{"formula": "titanium-doped ZrO2 in the polar Pca2_1 phase, Ti on 12.5% of cation sites", "case": "clamped to the polar phase's (001) plane at +2% biaxial strain, in its own lowest orientation, one quasi-random Zr28Ti4O64 cell", "xc": "DFT (LDA)", "remark": "not checked against measurements", "ΔE vs. polar Pca21 film [meV per formula unit]": -11.0}
{"formula": "reaction Si3H8* → SiH3SiHSiH3* + H* on Si-terminated tetragonal MoSi2(112) precovered with 1.8 C6H6 per nm²", "case": "1.65 nm² cell", "xc": "harmonic transition-state theory on RPBE//rev-vdW-DF2", "remark": "an adsorbed state may be short-lived", "common logarithm of the rate constant of the back reaction in s⁻¹ per site, at 300 °C and unit coverages": -0.4}
{"formula": "cubic gallium(III) arsenide", "case": "Li_i center, charge +1, Td symmetry", "xc": "PBEsol at r²SCAN's lattice", "average Li–As bond length (4 bonds of the defect Li, 64-site supercell, single k-point) [Å]": 2.506}
{"formula": "wurtzite aluminum nitride", "sg": "P63mc, #186", "case": "Sc_Al–B_Al, charge 0, atom: B with 4 N at 1.62 to 1.72 Å, part of the defect", "xc": "HSE06 ΔSCF on r²SCAN geometries", "remark": "such values missed their lab check, which had only other elements", "ΔE_B(B 1s) relative to B_Al (q = 0) [eV]": -0.08}
{"formula": "amorphous In-Zn oxide (In:Zn = 1:2)", "case": "O atom (bonded to 2 In and 2 Zn; 3.59 Å from the defect) at an O vacancy holding one H (charge -1; as H on metal; the missing O was bonded to 2 In and 2 Zn; nearest metals In at 1.9 Å, Zn at 2.1 Å, Zn at 2.1 Å, In at 2.2 Å and Zn at 3.5 Å)", "xc": "LAK on r²SCAN geometries", "remark": "such values missed their lab check; a learned potential made the glass; it may ionize in a larger cell; metals trap two of the electrons, and in HSE06 such forms are almost never as stable as charge +1", "NQCC C_Q for ¹⁷O [MHz]": 1.45}
{"formula": "B-doped rock-salt MgO (2 B replacing Mg, 1 Mg vacancy, 16 formula units)", "case": "lowest arrangement found, stress-free, space group Fmm2, pseudocubic axes a ≤ b ≤ c", "xc": "DFT (LDA)", "remark": "not checked against measurements; includes local shifts around the defects", "average polar shift of Mg in the a direction [Å]": 0.000, "mean Mg polar displacement ⟨u_b⟩ [Å]": 0.000, "mean Mg polar displacement along the c axis [Å]": 0.112, "ionic polarisation (point-charge model, formal valences) [μC cm⁻²]": 32.8}
{"formula": "hydrogenated amorphous silicon, with 10% H (modelled as H12Si108)", "case": "reaction Si-Si + H2S → Si-SH + H-Si of one molecule with one Si-Si bond, at one 2.41 Å bond picked as typical, with the attacked Si bonded to 4 Si, and the leaving Si to 4 Si at angles of 90°, 107° and 118° to the bond", "xc": "transition-state theory on r²SCAN+rVV10", "remark": "not checked against measurements; a learned potential made the glass; may be several orders of magnitude too high; no tunnelling or back reaction", "base-10 logarithm of the unimolecular rate constant in s⁻¹ for reaction of the pre-reactive complex at 25 °C": -6.3}
{"formula": "m-hafnia", "case": "Cu_i–Ba_Hf, charge +1, spin 1, about C1 symmetry, nucleus: Cu with 4 O at 1.90 to 1.93 Å and 2 Hf at 2.55 to 2.56 Å, part of the defect and with the most spin", "xc": "hybrid DFT (HSE06)", "net spin within the atom's Voronoi cell [electrons]": 0.635, "spin-up minus spin-down s occupation in the atom's PAW sphere [electrons]": -0.001, "p-orbital spin population in the atom's PAW sphere [electrons]": -0.006, "N_d↑ − N_d↓ in the atom's PAW sphere [electrons]": 0.657}
{"formula": "Ga–As bond cleavage in Ga(OH)2(H2O)-AsH2 (a cluster model of GaAs) by HCl in aqueous solution", "case": "3 further explicit waters, etchant at 1 mol/L, its parts already together, a path on which the metal first binds the new group", "xc": "ωB97M-V/SMD//B3LYP-D4", "remark": "this method missed its lab check; the metal has fewer neighbors than in many solids, so may react far more easily than its film; the metal may hold too few waters; ωB97M-V's barriers on metals are below measured ones", "Δ‡G at 25 °C (greatest increase from the reactants or any preceding local minimum) [kJ/mol]": 81.2, "decadic logarithm of the Eyring–Polanyi rate per bond in s⁻¹ at 25 °C with the pre-formed etchant complex at 1 mol dm⁻³": -1.4}
{"formula": "CaTiO3 (perovskite, 8 f.u.) with 1 Mg-for-Ti and 1 W-for-Ti substitutions", "case": "lowest arrangement found, stress-free, space group P1, pseudocubic axes a ≤ b ≤ c", "xc": "r²SCAN+rVV10", "remark": "not checked against measurements; the cell is polar, so this may be a frozen ferroelectric's response; includes local shifts around the defects", "ionic polarisation (point-charge model, formal valences) [μC cm⁻²]": 4.3}
{"formula": "the reaction SiH2Cl2* → SiHCl2* + H* on Si-terminated TaSi2(10-12) precovered with 6.5 I per nm²", "case": "1.53 nm² cell", "xc": "r²SCAN+rVV10//rev-vdW-DF2", "remark": "the same calculation in rev-vdW-DF2 missed its lab check on clean surfaces' barriers; the barrier may be too high, as the path starts above the reactants' lowest state; the layer rearranges into a higher form than its reference, and a lower one may exist; the search may have missed a lower arrangement of the layer", "E_TS relative to the gas-phase reactant [eV]": 2.57}
{"formula": "free-standing (-111) slab of monoclinic (P21/c) ZrO2 with 6 cation layers", "case": "with 2 H2O taken up on each face, doped with 1 Ge for Zr per 44 Å² cell, dopants in the middle layers", "xc": "r²SCAN+rVV10", "remark": "not checked against measurements", "ΔE_sol(Ge) (rutile GeO2 in, monoclinic ZrO2 out) [eV per Ge]": 1.132}